Computed values

According to HISS+SOC, Mg2Y (Fd-3m) has an average DOS within approximately ±0.2 eV of the Fermi level of 0.676 states/eV per atom. According to DFT (PBEsol), MgAg2SiTe4 (I-4) has a cell volume per atom of 30.3 Å³ per atom.